| formula | system | theory | remark | thermodynamic threshold energy at 0 K [eV] |
|---|---|---|---|---|
| the gas-phase dissociative ionization e⁻ + pyridine → C5H4N⁺ (SMILES [c]1ccncc1) + H + 2 e⁻ | - | r²SCAN-D4//ωB97X-D3(BJ) | - | 12.90 |
| the gas-phase dissociative electron attachment e⁻ + HCN → CN⁻ + H | parent molecule: hydrogen cyanide | B2GP-PLYP-D3(BJ)//ωB97X-D3(BJ) | not checked against measurements | 1.51 |
| gas-phase ion-pair formation e⁻ + GaMe(NHMe) → GaMe⁺ + NHMe⁻ + e⁻ | - | CCSD(T)//ωB97X-D3(BJ) | not checked against measurements | 9.29 |
| dissociative attachment process e + PO2Cl → Cl⁻ + PO2 in the gas phase | - | CCSD(T)//ωB97X-D3(BJ) | not checked against measurements | -0.09 |